DFT results

## HfRuTi$_{2}$N$_{4}$ [P4mm, No. 99]
DFT-PBEsol results
lowest zone-center optical phonon frequency (negative if imaginary): -99.85 1/cm